1. In2S3, 2D slab, constrained to the Sb2S3 lattice: PBE+D4 electron affinity 4.44 eV